Simulation summary

| Crystal | Symmetry | Theory | Bulk modulus B_0 [GPa] |
|---|---|---|---|
| Mg1 Na2 Pt3 | P6_3/mmc | r2SCAN | 98 |
| Al2 Ba2 Bi2 La8 O3 | I4/mmm | r2SCAN | 54 |
| Au1 O32 Ti15 | P-1 | r2SCAN | 210 |
| K1 Mo2 O12 P3 | P2_12_12_1 | r2SCAN+U | 96 |